Relaxed structures from a DFT study of cleavage through a sheet of Ag on Cu sites in the (111) plane of Cu (Fm-3m); 18.09 Ag per nm² or 1 per primitive cell of the plane, neutral cell, cut between atomic planes 2.06 Å apart

They can include metastable forms, forms that only their symmetry keeps from distorting, and reference structures, such as a clean host or a free molecule. Many lattices were held, and may come from another functional. Learned potentials proposed many of the starting structures, and made any amorphous part.

A slab (1 Ag and 6 Cu atoms), relaxed in r2SCAN with the first atom held:
7
Lattice="2.5267 0 0 1.2634 2.1882 0 0 0 24.9" pbc="T T F"
Cu 1.261 0.729 12.439
Cu 1.261 0.729 6.286
Cu 2.524 1.458 8.329
Cu 3.788 2.188 10.379
Cu 2.524 1.458 14.493
Cu 3.788 2.188 16.542
Ag 1.261 0.729 18.923

A periodic cell of the crystal with a sheet of the guest (1 Ag and 6 Cu atoms), relaxed in r2SCAN with its height free:
7
Lattice="2.5267 0 0 1.2634 2.1882 0 -1.2634 0.7294 15.0489" pbc="T T T"
Cu 1.263 0.729 1.298
Cu 2.527 1.459 3.356
Cu 1.263 2.188 5.416
Cu 1.263 0.729 7.483
Cu 0 1.459 9.543
Cu 1.263 2.188 11.601
Ag 1.263 0.729 13.974
